DFT results

According to LDA, Fe (Fm-3m) (remark: doubtful) has an energy relative to the body-centred cubic (bcc) structure of -94.80 meV atom⁻¹.
At the spline MEAM (force field) level, hcp Mo shows an energy relative to the body-centred cubic (bcc) structure of 414.5 meV atom⁻¹.
According to r2SCAN+SOC, hcp Ta (P63/mmc) (remark: doubtful: it includes the strain energy of another functional's geometry) has an energy relative to the body-centred cubic (bcc) structure of 288.2 meV atom⁻¹.
According to SCAN, alpha-Zr (P63/mmc) (remark: doubtful: it includes the strain energy of another functional's geometry) has an energy relative to the body-centred cubic (bcc) structure of -94.76 meV atom⁻¹.
At the LDA level, Nb (Fm-3m) (remark: doubtful: it includes the strain energy of another functional's geometry) shows an energy relative to the body-centred cubic (bcc) structure of 365.3 meV atom⁻¹.
According to GFN1-xTB (tight binding), Cu (I4/mmm) has an energy relative to the body-centred cubic (bcc) structure of -4.11 meV atom⁻¹.
At the MACE-MPA-0 (machine-learned potential) level, Cs (P63/mmc) (remark: doubtful: it relaxed to a cell whose proportions differ from the given one's by over 8%) shows an energy relative to the body-centred cubic (bcc) structure of 13.53 meV atom⁻¹.
According to GFN1-xTB (tight binding), Ti (Fm-3m) has an energy relative to the body-centred cubic (bcc) structure of -150.7 meV atom⁻¹.